First-principles data

| Compound | Case | Functional | Remark | ε(0/-1) − E_VBM (monoclinic HfO2) [eV] |
|---|---|---|---|---|
| oxygen vacancy with an added hydrogen atom near the interface of monoclinic HfO2(001) deposited on amorphous SiO2 | 0.8 Å into the monoclinic HfO2 from interface 2 | TASK | one site in one model; includes a wider rearrangement of the stack; the same calculation in HSE06 missed its lab check | 4.77 |